formula & symmetry & functional & E$_{form}$ [eV per atom] \\
\hline
MgIn(BO3)2 & R-3 & r2SCAN meta-GGA & -2.31 \\
YScMgAg & F-43m, #216 & r2SCAN meta-GGA & -0.12 \\
AgSO$_4$ & P-1, #2 & r2SCAN meta-GGA & -1.01 \\
TiPdPtIn & F-43m & r2SCAN meta-GGA & -0.72 \\
Ag$_3$GeP$_7$ & P2$_1$/m, #11 & r2SCAN meta-GGA & -0.06 \\
Ti$_3$Ta$_2$Nb$_7$ & Immm, #71 & r2SCAN meta-GGA & 0.04 \\
Ca$_5$BC$_4$Cl$_3$ & Cmcm, #63 & r2SCAN meta-GGA & -1.16 \\
Ca2GdRuO6 & Pc & r2SCAN meta-GGA & -2.70 \\
ScZrCoCu & F-43m & r2SCAN meta-GGA & -0.24 \\
Ca$_5$Zr$_3$F$_{22}$ & P2$_1$2$_1$2, #18 & r2SCAN meta-GGA & -4.18 \\
Sr$_2$ScO$_3$Br & P4/nmm, #129 & r2SCAN+rVV10 & -3.28 \\
C$_{30}$H$_{46}$ & P-1, #2 & r2SCAN+rVV10 & -0.14 \\
TiPd$_6$Cu$_5$ & Cmmm, #65 & r2SCAN meta-GGA & -0.30 \\
Ca$_2$NiIr$_3$Ga$_4$ & P-4m2, #115 & r2SCAN meta-GGA & -0.62 \\
Cs$_3$NaV$_2$Cl$_9$ & C2/m, #12 & r2SCAN+U+rVV10 & -1.98 \\
Sr$_2$CdCl$_6$ & P2$_1$/c, #14 & r2SCAN+rVV10 & -2.42 \\
PuH$_2$Cl & R-3m, #166 & r2SCAN+rVV10 & -1.25 \\
AgAu$_5$Sb$_6$ & C2/m, #12 & r2SCAN meta-GGA & 0.02 \\
LaMg4Ag5 & P4/mmm & r2SCAN meta-GGA & -0.20 \\
AcRuO4Cl & C2/m & r2SCAN meta-GGA & -1.98 \\
Bi$_4$As$_3$ & R-3m, #166 & r2SCAN+rVV10 & 0.07 \\
TaSbSe$_4$ & C2/m, #12 & r2SCAN+rVV10 & -0.59 \\
K$_2$SrPbO$_4$ & P2/m, #10 & r2SCAN meta-GGA & -1.78 \\
Fe$_2$Cr$_3$O$_{12}$ & P-1, #2 & r2SCAN+U & -1.61 \\